With HISS, we obtain for Ba3 La1 O4 (C2/m, monoclinic) (-4.5% biaxial strain in the (001) plane) an atomic volume of 19 Å³/atom.
Calculations on Ca1 O5 Si2 (C2/c, monoclinic) (on the lattice of CaGe2O5) with PBEsol yield a softest optical mode frequency at q = 0 (negative if unstable) of 108.0 cm^-1, a one-third of the trace of the high-frequency dielectric tensor of 3.355 and a n∞ (orientational average) of 1.832.